With rev-vdW-DF2, we obtain for the bond-breaking step that turns adsorbed Si2Cl6 into adsorbed SiCl2SiCl3 plus chlorine adatom on Co/Si-terminated CoSi(100) a Si-Cl separation at the saddle point for the dissociating bond of 2.87 Å, a modulus of the imaginary harmonic frequency of the transition structure on a rigid slab of 93 cm⁻¹, a total net Bader charge of the adsorbed species in the TS geometry of -0.66 e and a zero-point energy contribution to the forward activation barrier of -0.01 eV.

Calculations on SiCl2(CH3)2* → SiCl(CH3)2* + Cl* on W(110) with rev-vdW-DF2 yield a Si-Cl separation at the saddle point for the dissociating bond of 2.33 Å, a modulus of the imaginary harmonic frequency of the transition structure on a rigid slab of 157 cm⁻¹, a total net Bader charge of the adsorbed species in the TS geometry of -0.29 e and a zero-point energy contribution to the forward activation barrier of -0.03 eV.

Calculations on SiH2Cl2* → SiH2Cl* + Cl* on Mo(321) with rev-vdW-DF2 (remark: it probably has a faster way to split; the saddle is mainly another motion than the bond's breaking; further bonds break past the saddle) yield a Si-Cl separation at the saddle point for the dissociating bond of 2.14 Å, a modulus of the imaginary harmonic frequency of the transition structure on a rigid slab of 145 cm⁻¹, a total net Bader charge of the adsorbed species in the TS geometry of -0.25 e and a zero-point energy contribution to the forward activation barrier of -0.06 eV.

Calculations on SiCl3N(CH3)2(ads) → SiCl2N(CH3)2(ads) + Cl(ads) on Ni-terminated δ-Ni2Si(100) (axes b < a < c) with rev-vdW-DF2 yield a Si-Cl separation at the saddle point for the dissociating bond of 2.23 Å, a modulus of the imaginary harmonic frequency of the transition structure on a rigid slab of 27 cm⁻¹, a total net Bader charge of the adsorbed species in the TS geometry of -0.20 e and a zero-point energy contribution to the forward activation barrier of -0.02 eV.